Computed values

Q: What does LDA give for orthorhombic VW3Se8 in Pmm2 (-1.5% biaxial strain in the (010) plane)?
A: The DOS near E_F (about ±0.4 eV) is 0.328 states/eV per atom.

Q: What does r2SCAN give for Pt3Co4Ge4 in P3m1?
A: The DOS near E_F (about ±0.4 eV) is 0.528 states/eV per atom, the DOS spin polarization near E_F is -25.59 % and the largest local spin magnetic moment μ_spin is 1.735 Bohr magnetons.

Task: estimate the LDA result for orthorhombic WTi2IrO8 in Cmm2.
Answer: DOS near E_F (about ±0.4 eV) 0.238 states/eV per atom

Task: estimate the PBEsol result for monoclinic Hf5Zr3Pt2Cu2 in Cm.
Answer: DOS near E_F (about ±0.4 eV) 0.670 states/eV per atom

Task: estimate the PBEsol result for rhombohedral Sr3Ir7Cu2 in R-3m (at 2.5 GPa) (remark: doubtful).
Answer: DOS near E_F (about ±0.4 eV) 0.965 states/eV per atom

Task: estimate the r2SCAN result for orthorhombic Mg6Zr3Sc5 in Amm2 (Amm2 order with 50% unlike pairs).
Answer: DOS near E_F (about ±0.4 eV) 0.834 states/eV per atom and energy relative to the Amm2 ordering with 62% unlike pairs -3.387 meV per atom

Task: estimate the PBEsol result for hexagonal Ti4InAs3 in P63/mmc.
Answer: DOS near E_F (about ±0.4 eV) 0.618 states/eV per atom, shear modulus (VRH average) 58.73 GPa, VRH-averaged elastic modulus E 149.7 GPa, elastic tensor component C11 166.3 GPa, elastic tensor component C12 76.09 GPa and elastic tensor component C13 86.72 GPa

Q: What does rev-vdW-DF2 give for trigonal AgAuCu3In in P-3m1 (P-3m1 order with 100% unlike pairs)?
A: The DOS near E_F (about ±0.4 eV) is 0.299 states/eV per atom.

Task: estimate the LDA (VWN) result for delta-MoN in P63mc.
Answer: DOS near E_F (about ±0.4 eV) 0.395 states/eV per atom

Q: What does rev-vdW-DF2 give for trigonal TaWSSe3 in P-3m1 (at 8 GPa)?
A: The DOS near E_F (about ±0.4 eV) is 0.349 states/eV per atom.

Task: estimate the r2SCAN+D3(BJ) result for monoclinic TaS3 in P21/m (remark: doubtful).
Answer: DOS near E_F (about ±0.4 eV) 0.225 states/eV per atom

Q: What does LDA give for trigonal W5Se6Te4 in P-3m1?
A: The DOS near E_F (about ±0.4 eV) is 0.427 states/eV per atom.